{"formula": "intermetallic WPt9In2", "sg": "P4/mmm", "case": "Zn substitutional on Pt (Zn(Pt)) (site 1 of 4), 11.1% Zn", "xc": "HSE12s", "N(E) within ~0.4 eV of EF [states/eV per atom]": 0.487}
{"formula": "intermetallic Sc4Cu2GaAl", "sg": "R-3m", "case": "Zn substitutional on Al (Zn(Al)), 1 in 4", "xc": "BEEF-vdW", "N(E) within ~0.4 eV of EF [states/eV per atom]": 0.803}
{"formula": "magnesium palladium phosphide Mg2Pd5P2", "sg": "P4/mmm", "case": "Li substitutional on Pd (Li(Pd)) (14-fold site), 1 in 20", "xc": "r2SCAN+SOC", "N(E) within ~0.4 eV of EF [states/eV per atom]": 0.231}
{"formula": "intermetallic Mo6IrPt", "sg": "Pm-3", "case": "Fe substitutional on Ir (Fe(Ir)), 1 in 4", "xc": "PBEsol", "N(E) within ~0.4 eV of EF [states/eV per atom]": 1.005, "spin polarization P close to the Fermi level [%]": -2.35, "total magnetization of the cell [μB]": 3.017, "max. atomic spin moment ms [μB]": 2.188}
{"formula": "magnesium iron oxide Mg2FeO4", "sg": "Fddd", "case": "neutral O self-interstitial (O(i)), 28-atom cell", "xc": "revTPSS", "N(E) within ~0.4 eV of EF [states/eV per atom]": 0.337, "spin polarization P close to the Fermi level [%]": 94.59, "total magnetization of the cell [μB]": 16, "max. atomic spin moment ms [μB]": 3.472}
{"formula": "barium molybdenum telluride BaMo6Te8", "sg": "R-3", "case": "neutral Te vacancy (V(Te)) (4-fold site), 30-atom cell", "xc": "r²SCAN", "remark": "doubtful: the average over energy may be far from the value at the Fermi level itself, and can even change the other way", "N(E) within ~0.4 eV of EF [states/eV per atom]": 0.339}
{"formula": "Hf2Ti2Al3", "sg": "Cmmm", "case": "neutral Al-on-Hf antisite, 28-atom cell", "xc": "LDA", "N(E) within ~0.4 eV of EF [states/eV per atom]": 0.671}
{"formula": "intermetallic ScHfRuCo", "sg": "F-43m", "case": "Ni substitutional on Co (Ni(Co)), 1 in 8", "xc": "r²SCAN", "remark": "doubtful: the cells may be in different spin or electronic states, so their differences needn't come from the stated change", "N(E) within ~0.4 eV of EF [states/eV per atom]": 0.362, "total magnetization of the cell [μB]": 3.571}
{"formula": "La2Rh2In3", "sg": "C2/m", "xc": "optB86b-vdW", "N(E) within ~0.4 eV of EF [states/eV per atom]": 0.648}
{"formula": "C54 TiSi2", "sg": "Fddd", "case": "Ir substitutional on Si (Ir(Si)), 1 in 24", "xc": "r²SCAN", "N(E) within ~0.4 eV of EF [states/eV per atom]": 0.402}
{"formula": "intermetallic Pd2In3", "sg": "P-3m1", "xc": "PBEsol", "N(E) within ~0.4 eV of EF [states/eV per atom]": 0.270}
{"formula": "intermetallic AuCuIn2Sn4", "sg": "P3m1", "case": "neutral antisite Sn on the Cu sublattice (Sn(Cu)), 32-atom cell", "xc": "HSE06", "N(E) within ~0.4 eV of EF [states/eV per atom]": 0.360}
{"formula": "Y6BS5", "sg": "C2/m", "xc": "r²SCAN", "N(E) within ~0.4 eV of EF [states/eV per atom]": 0.314}
{"formula": "intermetallic ZrTi3V8", "sg": "P3m1", "case": "Hf substitutional on Ti (Hf(Ti)) (next to 1 Ti, 12 V and 3 Zr), 1 in 9", "xc": "optPBE-vdW", "N(E) within ~0.4 eV of EF [states/eV per atom]": 1.679}
{"formula": "intermetallic Hf3TiBi4", "sg": "Pmmn", "xc": "r2SCAN+D3(BJ)", "N(E) within ~0.4 eV of EF [states/eV per atom]": 0.720}
{"formula": "intermetallic Mn2Fe4Pt3Ni3", "sg": "P4mm", "case": "Cu substitutional on Ni (Cu(Ni)) (site 3 of 3), 16.7% Cu", "xc": "r²SCAN", "N(E) within ~0.4 eV of EF [states/eV per atom]": 0.664, "spin polarization P close to the Fermi level [%]": -56.42, "total magnetization of the cell [μB]": 46.52, "max. atomic spin moment ms [μB]": 3.947}
{"formula": "intermetallic TaWMo3", "sg": "I4mm", "case": "Zr substitutional on W (Zr(W)), 1 in 5", "xc": "r2SCAN+SOC", "N(E) within ~0.4 eV of EF [states/eV per atom]": 0.437}
{"formula": "W2RhAl5", "sg": "P4/mmm", "case": "neutral Al vacancy (next to 6 Al, 2 Rh and 4 W), 32-atom cell", "xc": "PBEsol", "N(E) within ~0.4 eV of EF [states/eV per atom]": 0.648}
{"formula": "YPt3P", "sg": "Pm", "case": "neutral Y interstitial, 30-atom cell", "xc": "r2SCAN+SOC", "N(E) within ~0.4 eV of EF [states/eV per atom]": 0.374}
{"formula": "intermetallic SrLa3Mg2", "sg": "P4/mmm", "xc": "PBEsol", "N(E) within ~0.4 eV of EF [states/eV per atom]": 1.202}
{"formula": "delafossite PdCoO2", "sg": "R-3m", "xc": "HISS", "N(E) within ~0.4 eV of EF [states/eV per atom]": 0.067}
{"formula": "GeSi12C3", "sg": "P1", "xc": "r2SCAN+SOC", "N(E) within ~0.4 eV of EF [states/eV per atom]": 0.102}
{"formula": "half-Heusler MgNiSb", "case": "Cd substitutional on Mg (Cd(Mg)), 6.25% Cd", "xc": "r²SCAN", "N(E) within ~0.4 eV of EF [states/eV per atom]": 0.472}
{"formula": "cobalt silicide Co3Si", "sg": "Pm-3m", "xc": "TM", "N(E) within ~0.4 eV of EF [states/eV per atom]": 1.325, "spin polarization P close to the Fermi level [%]": -64.33, "max. atomic spin moment ms [μB]": 1.104}